Q: What does r2SCAN give for monoclinic CaFeIn3O4 [No. 8]?
A: The volume is 14.1 Å³ per atom.

Q: What does r²SCAN+rVV10 give for Fe3TaSe5 [P3m1]?
A: The formation energy is -0.43 eV per atom.

Task: estimate the r2SCAN result for SrCa2LaNiFeNb2O12 [Cc].
Answer: bulk modulus 155 GPa

Q: What does r2SCAN give for tetragonal Au3Ga [No. 82] (without spin polarization)?
A: The volume is 17.9 Å³ per atom.

Q: What does r2SCAN give for the (10-11) surface of NbMn2AlC2 [P63/mmc]?
A: The surface energy is 1.69 J/m².

Q: What does r2SCAN give for orthorhombic ScRuSn2 [No. 62]?
A: The formation energy is -0.46 eV per atom.

Q: What does r²SCAN+rVV10 give for Ni2HfZrS6 [R3]?
A: The density is 5.13 g/cm³, the energy above competing phases is 96 meV/atom and the cohesive energy is 5.28 eV/atom.

Task: estimate the r²SCAN+rVV10 result for monoclinic ZnGaSnSb3 [No. 8].
Answer: magnetic moment 0.00 μB per atom

Q: What does r2SCAN give for hexagonal Ca4Mg3H14 [No. 189]?
A: The magnetic moment is 0.00 μB per atom.

In the lab, RhBi2 (P21/c) shows a density of 11.86 g/cm³ (arsenopyrite, 298 K).
Q: What does r²SCAN+rVV10 give for monoclinic RhBi2 [No. 14]?
A: The density is 11.81 g/cm³, the energy above competing phases is -50 meV/atom, the cohesive energy is 3.87 eV/atom and the states at Fermi level is 0.16 per eV per atom.

Task: estimate the r²SCAN+D4 result for trigonal TeS [No. 152].
Answer: magnetic moment 0.00 μB per atom

Task: estimate the r2SCAN result for FeRu3 [P63/mmc].
Answer: volume 13.1 Å³ per atom

Task: estimate the PBEsol result for triclinic Li3Sc5W12Si16 [No. 1].
Answer: bulk modulus 180 GPa

Task: estimate the r²SCAN+rVV10 result for orthorhombic ZnGa2O2 [No. 58].
Answer: volume 14.2 Å³ per atom

Task: estimate the HSE06 result for TbFeO3 [R3c] (remark: 4f levels left out).
Answer: computed band gap 3.94 eV

Q: What does r2SCAN give for K2Ba3Fe8Co2As10 [C2/m]?
A: The bulk modulus is 50 GPa.

Task: estimate the r2SCAN result for tetragonal YTiNb [No. 139].
Answer: formation energy 0.24 eV per atom

Task: estimate the r2SCAN result for the (103) surface of tetragonal Th2Se3 [No. 115].
Answer: surface energy 0.76 J/m²

Task: estimate the r2SCAN result for tetragonal CuWO3 [No. 99].
Answer: density 7.23 g/cm³, energy above competing phases 48 meV/atom, cohesive energy 5.88 eV/atom and states at Fermi level 0.07 per eV per atom

Task: estimate the HSE06 result for rhombohedral Ca3Sc2O6 [No. 167].
Answer: formation energy -3.22 eV per atom

Q: What does r²SCAN+rVV10 give for AuTaSe [C2/m]?
A: The density is 13.25 g/cm³, the energy above competing phases is 69 meV/atom, the cohesive energy is 5.41 eV/atom and the states at Fermi level is 0.40 per eV per atom.

Q: What does r2SCAN give for BaV2Sb2 [Pm]?
A: The magnetic moment is 0.00 μB per atom.

Q: What does r2SCAN give for orthorhombic In2IrO5 [No. 62]?
A: The magnetic moment is 0.00 μB per atom.

Q: What does r2SCAN give for Ca2Au2O3 [Pmm2]?
A: The energy above competing phases is 79 meV/atom and the states at Fermi level is 0.11 per eV per atom.

Q: What does r²SCAN+rVV10 give for monoclinic Ni2Sb2Te5 [No. 8]?
A: The magnetic moment is 0.00 μB per atom.

Q: What does r²SCAN+rVV10 give for tetragonal NaCu2Se2 [No. 139]?
A: The computed band gap is 0.00 eV.

Task: estimate the r2SCAN result for full-Heusler Co2TiSi.
Answer: shear modulus 117 GPa and Young's modulus 298 GPa

Task: estimate the r2SCAN result for orthorhombic Ca2PtHgAs2 [No. 59].
Answer: density 7.50 g/cm³, energy above competing phases 53 meV/atom, cohesive energy 3.63 eV/atom and states at Fermi level 0.03 per eV per atom

Q: What does r²SCAN+rVV10 give for tetragonal InSe [No. 84]?
A: The shear modulus is 8 GPa and the Young's modulus is 20 GPa.

Q: What does r²SCAN+U give for orthorhombic Ni2WO6 [No. 60]?
A: The volume is 10.3 Å³ per atom.

Task: estimate the r2SCAN result for trigonal Au2InSn2Si3 [No. 156].
Answer: density 7.49 g/cm³, energy above competing phases 79 meV/atom, cohesive energy 3.75 eV/atom and states at Fermi level 0.23 per eV per atom

Task: estimate the r²SCAN+U result for orthorhombic MnFe2IrO6 [No. 33].
Answer: density 6.88 g/cm³ and energy above competing phases 118 meV/atom